Calculated properties

## ZnSiO$_{3}$ (zinc metasilicate) (#62)
GGA-PBE results
hole mass (harmonic mean over directions): 2.116 m_e
shear modulus (Hill average): 137.2 GPa
Young's modulus (Hill average): 345.4 GPa
Poisson's ratio (Hill average): 0.259
longitudinal speed of sound in a polycrystal: 8.788 km/s

## InBN2 (P3m1)
GGA-PBEsol results
hole mass (harmonic mean over directions): 0.341 m_e

## AlTaO$_{4}$ (aluminum tantalate) (#65)
GGA-PBEsol results
hole mass (harmonic mean over directions): 1.640 m_e

## Sc$_{3}$BiO$_{6}$ (#148), R3 ordering, 12% unlike pairs
GGA-PBEsol results
hole mass (harmonic mean over directions): 1.415 m_e
energy relative to the R3 order with 50% unlike pairs: 17.83 meV/atom

## Na$_{6}$S$_{5}$O (#143)
GGA-PBEsol results
remark: doubtful
hole mass (harmonic mean over directions): 2.326 m_e

## Pb$_{3}$TiZr$_{2}$O$_{9}$ (#65), at 12 GPa
GGA-PBEsol results
remark: doubtful
hole mass (harmonic mean over directions): 0.432 m_e

## Bi$_{2}$STe$_{2}$, 2D form
GGA-PBE results
remark: doubtful
hole mass (harmonic mean over directions): 0.614 m_e

## BaCaSn$_{2}$O$_{6}$ (#123)
GGA-PBE results
remark: doubtful
hole mass (harmonic mean over directions): 1.722 m_e

## BAl$_{3}$N$_{4}$ (#8)
r2SCAN meta-GGA results
hole mass (harmonic mean over directions): 0.815 m_e

## Na$_{3}$AlP$_{2}$ (#15), (001)-plane biaxial strain: -3%
GGA-PBEsol results
remark: doubtful: it relaxed to a cell whose proportions differ from the given one's by over 8%
hole mass (harmonic mean over directions): 1.406 m_e
energy relative to the unstrained cell: 7.800 meV/atom
mean in-plane stress, positive in tension: -1.684 GPa

## MgCdZn$_{2}$O$_{4}$ (#6)
GGA-PBE results
hole mass (harmonic mean over directions): 0.537 m_e

## BiNbO$_{4}$ (bismuth niobate) (#115)
GGA-PBE results
hole mass (harmonic mean over directions): 0.773 m_e

## NbCl5 (I4/m)
r2SCAN meta-GGA results
remark: doubtful
hole mass (harmonic mean over directions): 3.640 m_e

## BaZrO2Cl2 (P4mm)
GLLB-SC results
remark: doubtful
hole mass (harmonic mean over directions): 1.712 m_e

## Li2TaNbO6 (R3), +2.25% biaxial strain in the (11-20) plane, other dimensions held
GGA-PBEsol results
hole mass (harmonic mean over directions): 1.838 m_e
energy relative to the unstrained cell: 8.868 meV/atom
mean in-plane stress, positive in tension: 6.197 GPa

## Al$_{4}$PAs$_{3}$ (#9)
GGA-PBE results
hole mass (harmonic mean over directions): 0.255 m_e
highest zone-centre vibration of the computed cell: 401.0 cm⁻¹
energy relative to the Cm order with 42% unlike pairs: 0.006 meV/atom

## Li$_{4}$SrN$_{2}$ (#141), (001) in-plane biaxial strain of -1.5%, no out-of-plane cell relaxation
GGA-PBEsol results
hole mass (harmonic mean over directions): 4.180 m_e
energy relative to the unstrained cell: 3.332 meV/atom
mean in-plane stress, positive in tension: -2.296 GPa

## alpha-lithium nitride, (0001)-plane biaxial strain: -0.5%
AM05 results
hole mass (harmonic mean over directions): 1.367 m_e
energy relative to the unstrained cell: 0.288 meV/atom
mean in-plane stress, positive in tension: -0.827 GPa

## Sc$_{2}$AlGaO$_{6}$ (#146)
BLYP results
remark: doubtful
hole mass (harmonic mean over directions): 2.071 m_e

## InGaAlAs$_{3}$ (#156)
r2SCAN meta-GGA results
hole mass (harmonic mean over directions): 0.141 m_e

## GaAlO$_{3}$ (#4), under uniaxial strain of +1.5% in the [100] direction, other dimensions fixed
GLLB-SC results
remark: doubtful
hole mass (harmonic mean over directions): 6.057 m_e

## ScCu$_{2}$InO$_{4}$ (#164)
PW91 results
hole mass (harmonic mean over directions): 2.881 m_e

## YScGaN$_{3}$ (#156)
mBJ results
hole mass (harmonic mean over directions): 0.821 m_e

## K2NiF4-type rubidium tetrafluorozincate (#139)
GGA-PBE results
remark: doubtful
hole mass (harmonic mean over directions): 1.253 m_e